Computed values

DFT (r2SCAN) run on Sc6Ge2As3Te (space group C2/m) finished: Te 5p orbital occupancy per atom = 4.6, occupied Te 5p band centre relative to E_F = -3.67 eV
DFT (r2SCAN) run on Rh2PtSn2 (space group Cmc21) finished: C44 = 6.6 GPa, C55 = 69.4 GPa, C66 = 44.1 GPa